Calculated properties

Task: estimate the r2SCAN result for the (112) surface of tetragonal WPd3 [I4/mmm, tetragonal].
Answer: work function Φ 5.05 eV

Q: What does r2SCAN give for the (211) surface of cubic Ti2TcCo [Fm-3m, cubic]?
A: The work function Φ is 3.78 eV.

Task: estimate the r2SCAN result for the (101) surface of SrZnAl [Pnma].
Answer: work function Φ 2.29 eV

Q: What does r2SCAN give for the (31-2) surface of Sc4Te2Se3 [C2/m]?
A: The work function Φ is 3.77 eV.